DFT results

SrMgAgSn2 in I-4m2, -3% uniaxial deformation along [001] | SevenNet-l3i5 (machine-learned potential) (remark: without LO-TO splitting) | top optical phonon 207 cm-1
InAl5As3Bi3 in P3m1 | DFT (r2SCAN) (remark: without LO-TO splitting) | top optical phonon 357 cm-1
TiMo2Ga in P4/mmm | PET-OMat-S (machine-learned potential) (remark: without LO-TO splitting) | top optical phonon 312 cm-1
Ga3B2NAs4 in R3m | PET-MAD-S 1.6 (machine-learned potential) (remark: without LO-TO splitting) | top optical phonon 643 cm-1
α-lead(II) oxide in P4/nmm, [100] axis strained by +1.6%, remaining dimensions unchanged | rVV10 (remark: without LO-TO splitting) | top optical phonon 375 cm-1
TiAuB in Cmcm | DFT (r2SCAN) (remark: without LO-TO splitting) | top optical phonon 838 cm-1
NaAcSbH in P-6m2, +1% uniaxial deformation along [0001] | hybrid DFT (HSE06) (remark: without LO-TO splitting) | top optical phonon 831 cm-1
Sb2Al3As5 in I-4m2, under 3 GPa | DFT (LDA) (remark: without LO-TO splitting) | top optical phonon 400 cm-1
SrB2PtO6 in R-3, biaxially strained by +3% in the (11-20) plane, cell otherwise fixed | DFT (PBEsol) (remark: without LO-TO splitting) | top optical phonon 1228 cm-1
PNO2Br6 in C2/m | optB88-vdW (remark: without LO-TO splitting) | top optical phonon 2114 cm-1
Pb4Sb2O in I4/mmm | DFT (r2SCAN) (remark: without LO-TO splitting) | top optical phonon 118 cm-1
δ′-NbN in P63/mmc, +0.75% uniaxial strain along [1-100] | HISS (remark: without LO-TO splitting) | top optical phonon 720 cm-1
Rb5AuI4 in I4/mmm, biaxially strained by +1.5% in the (001) plane, cell otherwise fixed | DFT (r2SCAN) (remark: without LO-TO splitting) | top optical phonon 92 cm-1
CaPtAs2O8 in C2/m | DFT (r2SCAN) (remark: without LO-TO splitting) | top optical phonon 941 cm-1
Ba2HfPdO6 in Fm-3m | PET-OMAD-S (machine-learned potential) (remark: without LO-TO splitting) | top optical phonon 734 cm-1
TaRuBi in F-43m | PET-OMat-S (machine-learned potential) (remark: without LO-TO splitting) | top optical phonon 196 cm-1